Simulation summary

Crystal & Space group & Theory & Density [g/cm³] & Energy above competing phases [meV/atom] & Cohesive energy [eV/atom] \\
\hline
Au2AsS2 & P-1 & r2SCAN+rVV10 & 7.38 & 69 & 3.41 \\